{"compound": "surface reaction CH2CH_ads → CH2_ads + CH_ads on Mo5Si3(110), Si termination", "method": "rev-vdW-DF2", "stretched C–C distance of the dissociating bond in the transition state [angstrom]": 1.98, "magnitude of the TS imaginary frequency with the slab atoms held fixed [cm^-1]": 426, "q_ads(TS), net Bader charge [e]": -1.70, "zero-point vibrational energy correction to the forward reaction barrier [eV]": -0.08}
{"compound": "SiI3CH2CHCH2 adsorbate on Ni-terminated δ-Ni2Si(100) (lattice axes b < a < c)", "method": "optB88-vdW//rev-vdW-DF2", "remark": "the same calculation in rev-vdW-DF2 missed its lab check; some starts fell apart, so it may be short-lived", "ΔE_ads (negative for stable adsorption) [eV]": -2.45, "formation energy w.r.t. CH4(g) + SiH4(g) + HI(g) + H2(g) [eV]": -1.74}
{"compound": "elementary step TiH* → Ti* + H* on the (100) surface of TiN with mixed N/Ti termination", "method": "r2SCAN+rVV10//rev-vdW-DF2", "remark": "the same calculation in rev-vdW-DF2 missed its lab check", "forward barrier E_a,fwd, referenced to the adsorbed reactant [eV]": 1.20}
{"compound": "gas-phase dissociative ionization e⁻ + MoCp2Me2 → MoCp2Me + CH3⁺ + 2 e⁻", "method": "ωB97M-V//ωB97X-D3(BJ)", "remark": "not checked against measurements", "thermochemical reaction threshold ΔE(0 K) [eV]": 11.54}
{"compound": "amorphous In-Zn oxide (In:Zn = 1:2)", "system": "Zn atom (neighbours O at 1.93, 1.95, 1.96 and 2.05 Å; nearest metal Zn at 3.02 Å; 2.3 Å from the defect) at interstitial H (charge +1; as a hydroxyl; nearest metals Zn at 2.3 Å, In at 2.6 Å, In at 2.8 Å, In at 2.9 Å and Zn at 3.2 Å)", "method": "r2SCAN", "remark": "not checked against measurements; a learned potential made the glass; without the cell's charged background, about 0.2 eV higher per unit of positive charge; with the core hole its sign may differ", "initial-state zinc 1s core-electron binding energy minus its mean value in the film without defects [eV]": -0.08, "Zn 1s binding energy shift in the initial-state approximation, relative to the same atom without the defect [eV]": 0.62}
{"compound": "C", "space_group": "Fd-3m", "system": "in shear on (001) along [100], other stresses relaxed", "method": "RPBE", "true stress in shear at 1.4% strain [GPa]": 7.63, "true stress in shear at 3.5% strain [GPa]": 19.0, "true stress in shear at 7% strain [GPa]": 37.6, "true stress in shear at 10.5% strain [GPa]": 55.3, "true stress in shear at 14% strain [GPa]": 71.8, "true stress in shear at 17.5% strain [GPa]": 86.7}
{"compound": "bare Co(0001)", "system": "reaction Ru(tmm)(CO)3 → Ru(tmm)(CO)2* + CO* (Ru(tmm)(CO)3 = tricarbonyl(trimethylenemethane)ruthenium) at a full inhibitor layer of aniline (bound by aniline → C6H6N* + ½ H2; 2.0 per nm²), 1.47 nm² cell", "method": "rev-vdW-DF2//r2SCAN+rVV10", "remark": "not checked against measurements; the inhibitors move aside, over an unknown barrier; the top may be a constrained point on the way into the layer", "transition-state energy relative to the separated reactants [eV]": 0.19, "ΔE_TS, inhibited minus uninhibited surface, each at its best site [eV]": 2.59}
{"compound": "HCN* dissociation to CH* + N* on F/Ru(0001) with 7.9 F atoms/nm²", "system": "1.02 nm² cell", "method": "optB88-vdW//rev-vdW-DF2", "remark": "not checked against measurements", "ΔE of reaction with adsorbates at infinite separation [eV]": -1.24}
{"compound": "bare Cu2O(111)", "system": "ordered monolayer of the carboxylic acid C7H5F9O2 (R-COOH → RCOO* + H*, R = 1H,1H,2H,2H-perfluorohexyl, H* on a surface anion), 2.15 molecules per nm², 2 per cell", "method": "optB88-vdW on rev-vdW-DF2 geometries", "remark": "not checked against measurements; a non-stoichiometric surface may be more stable; protons moved, so the layer isn't quite the equation's product; includes a rearrangement of the surface", "grafting energy per molecule from the vapour onto the ungrafted surface (favourable when negative) [eV]": -2.27}
{"compound": "CuAl2", "space_group": "I4/mcm", "system": "slip by 1/2[1-11] on (110), between atomic planes 1.35 Å apart", "method": "RPBE on r2SCAN geometries", "remark": "not checked against measurements", "unstable stacking fault energy γ_usf with relaxation only normal to the slip plane [mJ/m²]": 953}
{"compound": "a free-standing (111) film of 5 cation layers cut from polar orthorhombic (Pca21) Hf0.5Zr0.5O2", "system": "polar axis c, Hf and Zr in alternate planes, with 1 × (O replaced by 2 F) on each face per 45 Å² cell", "method": "r2SCAN+rVV10", "remark": "not checked against measurements", "mean bond distance from O to its 3 nearest-neighbor cations at the surface the polarization points away from [angstrom]": 2.13, "mean atoms-in-molecules (AIM) charge per O atom bonded to 3 cations at the negative (P−) polar face [e]": -1.32, "mean bond distance from O to its 4 nearest-neighbor cations at the surface the polarization points away from [angstrom]": 2.20, "mean atoms-in-molecules (AIM) charge per O atom bonded to 4 cations at the negative (P−) polar face [e]": -1.35}
{"compound": "Sc-doped wurtzite AlN with Sc on 33.3% of cation sites", "system": "(0001) film at 0% biaxial strain, one quasi-random Al32Sc16N48 cell, uniform polarization reversal through the layered hexagonal structure", "method": "PBEsol", "remark": "the same calculation in r2SCAN+rVV10 missed its lab check; real films switch at far lower fields", "forward intrinsic coercive field (maximum-slope estimate from the switching path) [MV/cm]": 18.9, "intrinsic coercive field for backward switching, from the steepest slope of the energy path [MV/cm]": 18.8}